First-principles data

Crystal  System  Theory  Remark  Result
hexagonal 2H-WS2 (P63/mmc) with S sites 2.08% occupied by Cl (7.7×10²⁰ dopants/cm³)  layered bulk, q = 0 dopants in a periodic supercell, cell fixed at the host r2SCAN+rVV10 lattice, dopant site 3m, spin-orbit coupling not included  r2SCAN on r2SCAN+rVV10 geometries  the same calculation in HSE06 missed its lab check; another form is close in energy, and other methods may prefer it; the band is ill-defined at some k-points; the sampled k-points may miss some valleys  conduction-electron optical mass m_opt 0.636 m₀; ħω_p 1.29 eV
a-In–Ga–Zn–O with cation ratio In:Ga:Zn = 1:4:1  Ga atom (bonded to 4 O; 2.78 Å from the defect) at an O vacancy holding one H (charge -1; as H on metal; the missing O was bonded to 1 In, 2 Ga and 1 Zn; nearest metals Zn at 2.1 Å, In at 2.2 Å, Ga at 2.2 Å, Ga at 2.8 Å and Zn at 3.1 Å)  DFT (r2SCAN)  not checked against measurements; a learned potential made the glass; it may ionize in a larger cell; metals trap two of the electrons, and in HSE06 such forms are almost never as stable as charge +1; without the cell's charged background, about 0.2 eV higher per unit of positive charge; with the core hole its sign may differ  initial-state chemical shift of the Ga 1s binding energy from its mean in the defect-free film 0.41 eV; initial-state Ga 1s core-level shift (CLS) from the same atom's binding energy in the pristine structure 0.21 eV
otherwise H-passivated Si(001)-(2 × 1) surface  reaction GeH3SiH3(g) → GeH3* + SiH3* (dissociative adsorption) at the two atoms of one dimer (bare Si and bare Si), lateral cell size 2.36 nm²  r2SCAN+rVV10  its k-points omit Γ, so the gap may be too wide  position of the slab's highest filled level on the vacuum scale prior to the reaction step -5.15 eV; E_LUMO of the slab vs. vacuum (before the step) -3.98 eV
amorphous Ga-Zn mixed oxide with a molar Ga-to-Zn ratio of 1:1  Zn atom (bonded to 4 O; 2.69 Å from the defect) at interstitial H (charge -1; as a hydroxyl; nearest metals Zn at 2.4 Å, Zn at 2.5 Å, Ga at 2.6 Å, Ga at 2.7 Å and Zn at 2.7 Å)  DFT (r2SCAN)  such values missed their lab check; a learned potential made the glass; metals trap two of the electrons; includes a lasting rearrangement of the glass; the sign means little, as η is near 1  electric quadrupole interaction constant C_Q(⁶⁷Zn) 20.0 MHz; electric field gradient asymmetry parameter 0.90
bare Rh(111) substrate  ordered monolayer of the phosphonic acid C11H26NO3P (R-PO(OH)2 → RPO3H* + ½ H2, R = 11-aminoundecyl), coverage 3.22 molecules nm⁻², 1 per surface cell  optB88-vdW on rev-vdW-DF2 geometries  this kind of calculation missed its lab check; such changes were mostly too negative; noisy by about 0.05 eV  work-function modification Δϕ due to the coating -1.94 eV
short-circuited Ru(0001)/wurtzite Al0.67Sc0.33N(0001)/Ru(0001) capacitor  8 cation planes thick, ordered alloy with zigzag chains of the rarer cation, hcp Ru strained to fit the film, abrupt single-domain model, with 1/3 N removed for each outermost cation at its top interface, polarized away from the top interface, planes counted from the interface that the polarization points away from  r2SCAN+rVV10  not checked against measurements  out-of-plane polar off-centering of cations relative to anions in cation plane 8 0.56 Å
zincblende GaAs  nearest-neighbor N_As–V_Ga pair, lowest formation energy configuration for each q  DD-r2SCAN  -  lowest principal value of the elastic dipole tensor for q = -2, E_F = E_VBM (positive = expansive) -20.7 eV; elastic dipole P_mid (intermediate eigenvalue, positive for outward expansion of the crystal), charge -2, E_F = VBM -15.6 eV; highest elastic dipole principal value for the defect with charge -2, Fermi level at the top of the valence band (expansion positive) -6.8 eV
reaction Ir(EtCp)(chd)(g) + 7/2 N2H4(g) → Ir(s) + C6H6(g) + 7 HCN(g) + 9 H2(g)  chd: 1,3-cyclohexadiene  CCSD(T) with measured sublimation enthalpies  -  298 K reaction enthalpy 5.04 eV
Na at the Cu(111)/TiN(111) coincidence interface with N-terminated TiN  1 solute per 0.66 nm², 4:3 surface unit cell match, twist angle 30°, TiN strain -2.4% and -2.4%  DFT (r2SCAN)  this method missed its lab check; an idealized interface, with no sites tried inside the TiN; the two sides sheared, so it depends on the coverage  Rice-Wang change in cleavage work per impurity atom (negative when embrittling), impurity left on the TiN side of the cleaved interface -3.26 eV; change in work of separation per unit area, solute on the TiN fracture surface -0.79 J m-2
hydrogenated amorphous carbon (a-C:H) with 36% H (modelled as C96H54)  reaction C-C + HBr → C-Br + H-C of one molecule with one C-C bond, at one 1.58 Å bond picked as typical, with the attacked C bonded to 2 H and 2 C, and the leaving C to 1 H and 3 C at angles of 101°, 106° and 113° to the bond  rev-vdW-DF2 on r2SCAN+rVV10 geometries  barely checked against measurements; the glass is a bond-switching model; probably about 0.2 eV too low, to judge by coupled cluster on molecules; the highest of 2 saddles  transition state energy E_TS (referenced to the free gas and pristine glass) 2.41 eV; energy barrier relative to the most stable pre-reaction complex at the bond 1.59 eV
wurtzite AlN  nearest-neighbor Y_Al–Zr_Al pair, charge 0, spin 1/2, about Cs symmetry, nucleus: Y with 5 N at 2.16 to 2.93 Å, part of the defect, 3.15 Å from the atom with the most spin  r2SCAN on HSE06 geometries  hardly checked against measurements for such a metal; the isotropic part lacks core polarization  ⁸⁹Y Fermi contact coupling a_iso 3.61 MHz; ⁸⁹Y dipolar hyperfine coupling constant T (A∥ = A_iso + 2T) -2.48 MHz
monolayer GaSe-type AlSe on a polar monolayer of CuInP2Se6  √3×√3 on 1×1 cells, rotated by 30°, the polar layer strained to fit, the polar layer's dipole away from GaSe-type AlSe, which lies on its side without the Cu  r2SCAN+rVV10  not checked against measurements  valence band maximum relative to the vacuum above (at 0.57 of the way from Γ to M in the supercell's folded zone) -5.982 eV; contribution of layer 1 from the bottom to the valence band maximum 14 %; contribution of layer 2 from the bottom to the valence band maximum 86 %; conduction band minimum at the supercell Γ point relative to the vacuum level above -4.683 eV; layer 1 contribution to the CBM (layers counted from the bottom) 98 %; layer 2 contribution to the CBM (layers counted from the bottom) 2 %